## isolated neutral Ne–W diatomic system, lowest electronic state found, classical scattering by the repulsive part of the potential, by centre-of-mass energy
scalar-relativistic Hartree-Fock results
remark: not checked against measurements
transport cross section at 100 eV: 3.38 Å²
transport cross section at 300 eV: 1.97 Å²
transport cross section at 1000 eV: 1.03 Å²
transport cross section at 3000 eV: 0.514 Å²

## Ir (iridium) [No. 225], F interstitial at the 60° 1/2⟨110⟩ dislocation, Burgers vector 1/2⟨110⟩, line along ⟨110⟩, glide plane (111), one defect per 8.1 Å of line
RPBE on PBEsol geometries results
remark: the same calculation in r2SCAN missed its lab check in other metals
segregation energy to the dislocation, sign chosen so that positive means attraction: 3.54 eV

## Ru (0001), bare, HfCl4 adsorbed on a full inhibitor layer of pyridine (bound by pyridine → pyridine*; 2.5 per nm²), less one molecule per cell,, 1.57 nm² cell
rev-vdW-DF2//r2SCAN+rVV10 results
remark: not checked against measurements
molecular adsorption energy (negative if bound): -2.67 eV

## Cu(111) surface reaction iPr-MeAMD(ad) + N2H4(ad) → H(iPr-MeAMD)(ad) + NH2NH(ad), HiPr-amd: N,N'-diisopropylacetamidine, iPr-amd: N,N'-diisopropylacetamidinate
rev-vdW-DF2 results
dTS(N-H), breaking bond: 1.36 angstrom
TS N···H distance (bond formation): 1.24 angstrom
absolute value of the transition-state imaginary frequency, frozen slab: 935 cm^-1
q_ads(TS), net Bader charge: -0.41 e
ZPE difference between transition state and initial state: -0.12 eV